First-principles data

r2SCAN gives NaTl2ScBr6 (Fm-3m) a lightest principal electron mass of 3.077 m_0, a heaviest principal electron mass of 3.077 m_0, an electron density-of-states effective mass of 6.464 m_0, an energy separation to the next conduction band at the CBM of 0.00 eV, a smallest principal effective mass of holes of 1.593 m_0 and a largest principal effective mass of holes of 1.593 m_0.
a calculation of effective masses (r2SCAN on HSE06's structure, without spin-orbit coupling) gives RbAuS (Cmcm) a lightest principal electron mass of 0.38 m_0, a heaviest principal electron mass of 1.95 m_0, an electron density-of-states effective mass of 1.06 m_0, an energy separation to the next conduction band at the CBM of 0.54 eV, a smallest vertical gap to the next band up among states near the conduction band edge of 0.08 eV and an average effective mass of holes of 1.12 m_0.
r2SCAN gives ReAlSi (Ibam) a lightest principal electron mass of 0.33 m_0, a heaviest principal electron mass of 0.87 m_0, an electron density-of-states effective mass of 1.42 m_0, an energy separation to the next conduction band at the CBM of 1.46 eV, a smallest vertical gap to the next band up among states near the conduction band edge of 0.21 eV and a smallest principal effective mass of holes of 0.21 m_0.
r2SCAN+rVV10 gives ZnGe4S5 (P3m1) a lightest principal electron mass of 0.39 m_0, a heaviest principal electron mass of 0.44 m_0, an electron density-of-states effective mass of 1.42 m_0, an energy separation to the next conduction band at the CBM of 0.99 eV, a smallest vertical gap to the next band up among states near the conduction band edge of 0.69 eV and an energy of the lowest opposite-spin conduction state above the conduction band minimum of 0.00 eV.
r2SCAN predicts that ZnGaON (Pmc21) has a lightest principal electron mass of 0.18 m_0, a heaviest principal electron mass of 0.19 m_0, an electron density-of-states effective mass of 0.17 m_0, an energy separation to the next conduction band at the CBM of 2.83 eV, a smallest vertical gap to the next band up among states near the conduction band edge of 2.69 eV and a smallest principal effective mass of holes of 0.39 m_0.
r2SCAN+rVV10 predicts that zinc gallium selenide (P-42m) has a lightest principal electron mass of 0.18 m_0, a heaviest principal electron mass of 0.18 m_0, an electron density-of-states effective mass of 0.17 m_0, an energy separation to the next conduction band at the CBM of 0.61 eV, a smallest vertical gap to the next band up among states near the conduction band edge of 0.55 eV and a smallest principal effective mass of holes of 0.63 m_0.
r2SCAN+rVV10 gives Ag2Cd5In4Se12 (P21) a lightest principal electron mass of 0.12 m_0, a heaviest principal electron mass of 0.12 m_0, an electron density-of-states effective mass of 0.11 m_0, an energy separation to the next conduction band at the CBM of 1.24 eV, a smallest vertical gap to the next band up among states near the conduction band edge of 1.08 eV and an energy of the lowest opposite-spin conduction state above the conduction band minimum of 0.00 eV.
r2SCAN+rVV10 gives SiAsH (Cmc21) a lightest principal electron mass of 0.16 m_0, a heaviest principal electron mass of 1.76 m_0, an electron density-of-states effective mass of 0.87 m_0, an energy separation to the next conduction band at the CBM of 0.79 eV, a smallest vertical gap to the next band up among states near the conduction band edge of 0.42 eV and a smallest principal effective mass of holes of 0.83 m_0.
r2SCAN gives LuCuSeS (P3m1) a lightest principal electron mass of 0.519 m_0, a heaviest principal electron mass of 1.711 m_0, an electron density-of-states effective mass of 1.949 m_0, an energy separation to the next conduction band at the CBM of 2.12 eV, a smallest principal effective mass of holes of 0.398 m_0 and a largest principal effective mass of holes of 1.095 m_0.
PBE predicts that NaSiP (R3m) has a lightest principal electron mass of 0.25 m_0, a heaviest principal electron mass of 0.51 m_0, an electron density-of-states effective mass of 1.03 m_0, an energy separation to the next conduction band at the CBM of 1.53 eV, a smallest vertical gap to the next band up among states near the conduction band edge of 1.30 eV and a smallest principal effective mass of holes of 0.20 m_0.
r2SCAN predicts that CsNaCdO2 (I-4m2) has a lightest principal electron mass of 0.33 m_0, a heaviest principal electron mass of 0.35 m_0, an electron density-of-states effective mass of 0.33 m_0, an energy separation to the next conduction band at the CBM of 2.71 eV, a smallest vertical gap to the next band up among states near the conduction band edge of 2.60 eV and a smallest principal effective mass of holes of 4.03 m_0.
r2SCAN+rVV10 predicts that cubic sodium selenoantimonate has a lightest principal electron mass of 0.59 m_0, a heaviest principal electron mass of 0.59 m_0, an electron density-of-states effective mass of 0.56 m_0, an energy separation to the next conduction band at the CBM of 2.17 eV, a smallest vertical gap to the next band up among states near the conduction band edge of 2.06 eV and a smallest principal effective mass of holes of 1.22 m_0.
r2SCAN predicts that KTlSe2 (I-42d) has a lightest principal electron mass of 0.34 m_0, a heaviest principal electron mass of 0.36 m_0, an electron density-of-states effective mass of 0.33 m_0, an energy separation to the next conduction band at the CBM of 1.71 eV, a smallest vertical gap to the next band up among states near the conduction band edge of 1.58 eV and an energy of the lowest opposite-spin conduction state above the conduction band minimum of 0.00 eV.
r2SCAN predicts that LiCuThI6 (P3) has a lightest principal electron mass of 1.70 m_0, a heaviest principal electron mass of 6.11 m_0, an electron density-of-states effective mass of 4.16 m_0, an energy separation to the next conduction band at the CBM of 0.21 eV, a smallest vertical gap to the next band up among states near the conduction band edge of 0.12 eV and a smallest principal effective mass of holes of 1.44 m_0.
a calculation of effective masses (r2SCAN on HSE06's structure, without spin-orbit coupling) gives RbYTe2 (P63/mmc) a lightest principal electron mass of 0.49 m_0, a heaviest principal electron mass of 0.73 m_0, an electron density-of-states effective mass of 1.42 m_0, an energy separation to the next conduction band at the CBM of 0.32 eV, a smallest vertical gap to the next band up among states near the conduction band edge of 0.16 eV and an average effective mass of holes of 0.65 m_0.
r2SCAN gives SnGeO3 (R-3) a lightest principal electron mass of 0.72 m_0, a heaviest principal electron mass of 3.35 m_0, an electron density-of-states effective mass of 3.63 m_0, an energy separation to the next conduction band at the CBM of 1.39 eV, a smallest vertical gap to the next band up among states near the conduction band edge of 1.00 eV and a smallest principal effective mass of holes of 0.42 m_0.
r2SCAN gives CaHgO2 (R-3m) a lightest principal electron mass of 0.40 m_0, a heaviest principal electron mass of 0.96 m_0, an electron density-of-states effective mass of 0.88 m_0, an energy separation to the next conduction band at the CBM of 3.84 eV, a smallest vertical gap to the next band up among states near the conduction band edge of 2.25 eV and a smallest principal effective mass of holes of 0.90 m_0.
r2SCAN+rVV10 gives LiBiOS (P4/nmm) a lightest principal electron mass of 0.14 m_0, a heaviest principal electron mass of 5.01 m_0, an electron density-of-states effective mass of 1.04 m_0, an energy separation to the next conduction band at the CBM of 0.04 eV, a smallest vertical gap to the next band up among states near the conduction band edge of 0.00 eV and a smallest principal effective mass of holes of 0.10 m_0.
r2SCAN predicts that NaScSn (P4/nmm) has a lightest principal electron mass of 0.53 m_0, a heaviest principal electron mass of 0.78 m_0, an electron density-of-states effective mass of 1.44 m_0, an energy separation to the next conduction band at the CBM of 0.28 eV, a smallest vertical gap to the next band up among states near the conduction band edge of 0.02 eV and a smallest principal effective mass of holes of 1.44 m_0.
r2SCAN+D4 predicts that AlGeTe (R-3m) has a lightest principal electron mass of 0.07 m_0, a heaviest principal electron mass of 0.61 m_0, an electron density-of-states effective mass of 0.13 m_0, an energy separation to the next conduction band at the CBM of 1.17 eV, a smallest vertical gap to the next band up among states near the conduction band edge of 1.12 eV and a smallest principal effective mass of holes of 0.16 m_0.
a calculation of effective masses (r2SCAN on HSE06's structure, without spin-orbit coupling) gives SiSeS (Cmmm) a lightest principal electron mass of 1.30 m_0, a heaviest principal electron mass of 4.43 m_0, an electron density-of-states effective mass of 3.16 m_0, an energy separation to the next conduction band at the CBM of 0.80 eV, a smallest vertical gap to the next band up among states near the conduction band edge of 0.40 eV and an average effective mass of holes of 1.84 m_0.
r2SCAN gives ZrGeTe3Se (P21/m) a lightest principal electron mass of 0.17 m_0, a heaviest principal electron mass of 1.57 m_0, an electron density-of-states effective mass of 0.35 m_0, an energy separation to the next conduction band at the CBM of 0.63 eV, a smallest vertical gap to the next band up among states near the conduction band edge of 0.52 eV and an energy of the lowest opposite-spin conduction state above the conduction band minimum of 0.00 eV.
PBE gives Tl2PtHfS4 (I4/mcm) a lightest principal electron mass of 0.16 m_0, a heaviest principal electron mass of 1.13 m_0, an electron density-of-states effective mass of 1.06 m_0, an energy separation to the next conduction band at the CBM of 0.52 eV, a smallest vertical gap to the next band up among states near the conduction band edge of 0.39 eV and a smallest principal effective mass of holes of 0.55 m_0.
r2SCAN predicts that PbInBr3 (R-3) has a lightest principal electron mass of 1.12 m_0, a heaviest principal electron mass of 1.47 m_0, an electron density-of-states effective mass of 3.87 m_0, an energy separation to the next conduction band at the CBM of 0.44 eV, a smallest vertical gap to the next band up among states near the conduction band edge of 0.14 eV and a smallest principal effective mass of holes of 0.80 m_0.